At the r2SCAN level, TiPdGe in P-62m shows a mean Bader basin volume (Ti) of 10.8 Å³, a mean Bader basin volume (Pd) of 18.4 Å³ and a mean Bader basin volume (Ge) of 17.5 Å³.

At the r2SCAN level, Sc6SeS5 in No. 12 shows a mean Bader basin volume (Sc) of 10.9 Å³, a mean Bader basin volume (Se) of 28.0 Å³ and a mean Bader basin volume (S) of 24.9 Å³.